Crystal  Symmetry  Theory  Remark  Bulk modulus [GPa]  experimental value
PbFCl-type LaSeF  P4/nmm  DFT-r2SCAN  -  90  -
ZnTiN2  I-42d  DFT-PBEsol  -  172  -
InAuSb₂  #25  PET-OMAD-S (machine-learned potential)  -  69  -
Mg6TiNb2Pb3  C2/m  DFT-PBEsol  -  76  -
CsBeP  #194  DFT-PBEsol  -  45  -
HfSc₂B₆  #191  MACE-MPA-0 (machine-learned potential)  -  223  -
Li₃Y₂ScS₃Te₃  #157  PET-MAD-S 1.6 (machine-learned potential)  -  41  -
InNiSb  F-43m  MACE-MPA-0 (machine-learned potential)  -  72  -
MgCdO₂  #166  DFT-PBEsol  -  149  -
MgTiAuZn  F-43m  DFT-PBEsol  -  113  -
Mg₂GaSn  #139  DFT-PBEsol  -  49  -
TiIn₆  #225  DFT-HSE06  -  57  -
Hf₂Ta₃WC₆  #164  DFT-PBEsol  -  318  -
TiMoCu  #129  DFT-HSE06  -  181  -
CaScCo₂Pb₂  #164  DFT-HSE06  -  69  -
BaIrGe₂  #166  DFT-HSE06  -  84  -
MgTiAu₄  #65  PET-OMAD-S (machine-learned potential)  -  139  -
NaRhSe₂  #166  DFT (LDA)  -  62  -
MgY₂Ag  #225  PET-OMAD-S (machine-learned potential)  -  53  -
In₄SbP₃  #215  PET-OMAD-S (machine-learned potential)  -  57  -
HfPdGa2  P4/mmm  SevenNet-0 (machine-learned potential)  -  124  -
MgGeAs2  I-42d  PET-OMAD-S (machine-learned potential)  -  55  -
TiNbMoZn  #99  N12  -  155  -
Rh₄IrPtCu₆  #8  DFT-PBEsol  -  227  -
TiSiC₂  #156  PET-OMAD-S (machine-learned potential)  -  180  -
Au4InSn3  Pmm2  DFT-PBEsol  -  91  -
CdZn₃SeTe₃  #160  N12  -  48  -
ScIn₂AlN₄  #166  DFT-PBEsol  -  204  -
Ti₂PtNiGe₂  #160  DFT-PBEsol  -  162  -
Fe₂Pt₃Mn  #12  PET-OMat-S (machine-learned potential)  not the ground state  164  -
Ba₂CdH₆  #225  DFT-HSE06  -  36  -
B1 ZrC  -  PET-OMAD-S (machine-learned potential)  -  230  bulk modulus 223.1 GPa